Pd2AuSn2 (space group P3m1) by SOGGA -> density of states N(E) averaged over approximately E_F ± 0.2 eV 0.369 states/eV per atom
Ti2GaC (space group R3m) by r2SCAN+SOC -> density of states N(E) averaged over approximately E_F ± 0.2 eV 0.293 states/eV per atom, mean Fermi velocity ⟨v_F⟩ 4.764 10⁵ m/s
VTiSi (space group P4/nmm) by SCAN -> density of states N(E) averaged over approximately E_F ± 0.2 eV 0.724 states/eV per atom
SrMnRhP2 (space group I-4m2) by DFT (PBEsol) -> density of states N(E) averaged over approximately E_F ± 0.2 eV 0.474 states/eV per atom, arithmetic mean of the Voigt and Reuss shear moduli 56.68 GPa, Hill Young's modulus E_H 140.7 GPa, elastic stiffness c11 226.1 GPa, elastic stiffness c12 81.66 GPa, elastic stiffness c13 58.56 GPa
VWRh6 (space group P4/mmm) by PBEsol+SOC -> density of states N(E) averaged over approximately E_F ± 0.2 eV 0.691 states/eV per atom
Ta3Ru (space group Fm-3m), using the Ta3Nb cell parameters by HSE06 hybrid DFT -> density of states N(E) averaged over approximately E_F ± 0.2 eV 0.638 states/eV per atom, mean Fermi velocity ⟨v_F⟩ 4.599 10⁵ m/s
PtIrCu2 (space group Fm-3m), using the PtAgCu2 cell parameters by r2SCAN meta-GGA -> density of states N(E) averaged over approximately E_F ± 0.2 eV 1.230 states/eV per atom, mean Fermi velocity ⟨v_F⟩ 2.667 10⁵ m/s, electron spin polarization in an energy window around E_F -58.56 %, maximum local spin moment 0.801 Bohr magnetons
TaFePtPd (space group I-4m2), +1% biaxial strain in the (001) plane by HSEsol -> density of states N(E) averaged over approximately E_F ± 0.2 eV 0.391 states/eV per atom, electron spin polarization in an energy window around E_F -21.56 %, maximum local spin moment 2.887 Bohr magnetons, energy relative to the unstrained structure 2.933 meV/atom, average in-plane normal stress (+ tensile, − compressive) 2.948 GPa
Ti2SiGe3 (space group Cm) by HSE06 hybrid DFT -> density of states N(E) averaged over approximately E_F ± 0.2 eV 0.378 states/eV per atom
Ga3AlAs3Bi (space group R3m) by DFT-LDA -> density of states N(E) averaged over approximately E_F ± 0.2 eV 0.065 states/eV per atom
Mn5Fe (space group P-62m), [11-20]–[1-100] shear strain: +1.12% by r2SCAN meta-GGA -> density of states N(E) averaged over approximately E_F ± 0.2 eV 1.194 states/eV per atom, energy relative to the unstrained structure 0.499 meV/atom, τ_shear 1.348 GPa
ZnZr3Ti2 (space group P4/mmm) by HSE06 hybrid DFT -> density of states N(E) averaged over approximately E_F ± 0.2 eV 0.959 states/eV per atom
Mg4PdAg2 (space group R-3m) by r2SCAN+SOC -> density of states N(E) averaged over approximately E_F ± 0.2 eV 0.354 states/eV per atom
Pt3Li2 (space group P-3m1), on the lattice of Pt3Ag2 by DFT (PBEsol) -> density of states N(E) averaged over approximately E_F ± 0.2 eV 0.468 states/eV per atom, intraband plasma frequency ω_p (isotropic average) 6.808 eV, ħω_p,ab 8.316 eV, ω_p ∥ c 0.855 eV, direction-averaged ρλ 9.440 10⁻¹⁶ Ω m², basal-plane ρλ 6.343 10⁻¹⁶ Ω m²
Ti3MoSi2 (space group Cmmm) by DFT (PBEsol) -> density of states N(E) averaged over approximately E_F ± 0.2 eV 0.826 states/eV per atom, arithmetic mean of the Voigt and Reuss shear moduli 72.37 GPa, Hill Young's modulus E_H 189.8 GPa, intraband plasma frequency ω_p (isotropic average) 3.582 eV, direction-averaged ρλ 11.52 10⁻¹⁶ Ω m², ν_H 0.311
delafossite PdCoO2 (space group R-3m), +1.2% shear strain between [11-20] and [1-100] by HSE06 hybrid DFT -> density of states N(E) averaged over approximately E_F ± 0.2 eV 0.078 states/eV per atom
Nb2WVC4 (space group P3m1) by r2SCAN-L -> density of states N(E) averaged over approximately E_F ± 0.2 eV 0.761 states/eV per atom
TiMo2NbC4 (space group Pmm2) by DFT (PBEsol) -> density of states N(E) averaged over approximately E_F ± 0.2 eV 0.420 states/eV per atom, arithmetic mean of the Voigt and Reuss shear moduli 201.7 GPa, Hill Young's modulus E_H 502.2 GPa, ν_H 0.245, longitudinal wave velocity of the polycrystalline aggregate 8.812 km s⁻¹, transverse elastic wave velocity in the polycrystal 5.122 km s⁻¹
L12 ScIr3 (space group Pm-3m) by DFT (PBEsol) -> density of states N(E) averaged over approximately E_F ± 0.2 eV 1.025 states/eV per atom, mean Fermi velocity ⟨v_F⟩ 4.074 10⁵ m/s, intraband plasma frequency ω_p (isotropic average) 6.650 eV, direction-averaged ρλ 5.947 10⁻¹⁶ Ω m²
IrSn2 (space group Fm-3m) by DFT (PBEsol) -> density of states N(E) averaged over approximately E_F ± 0.2 eV 0.433 states/eV per atom, mean Fermi velocity ⟨v_F⟩ 7.653 10⁵ m/s
Bi2ScInO (space group P4/mmm) by HSE06 hybrid DFT -> density of states N(E) averaged over approximately E_F ± 0.2 eV 0.378 states/eV per atom
Ag2ZnGeTe4 (space group I-42m) by r2SCAN meta-GGA -> density of states N(E) averaged over approximately E_F ± 0.2 eV 0.057 states/eV per atom
Zn3C (space group R-3m) by DFT (PBEsol) -> density of states N(E) averaged over approximately E_F ± 0.2 eV 0.325 states/eV per atom, mean Fermi velocity ⟨v_F⟩ 8.246 10⁵ m/s, intraband plasma frequency ω_p (isotropic average) 7.250 eV, ħω_p,ab 7.682 eV, ω_p ∥ c 6.296 eV, direction-averaged ρλ 8.991 10⁻¹⁶ Ω m²
MgHf2Sn (space group P4/mmm) by SCAN -> density of states N(E) averaged over approximately E_F ± 0.2 eV 0.734 states/eV per atom, mean Fermi velocity ⟨v_F⟩ 4.576 10⁵ m/s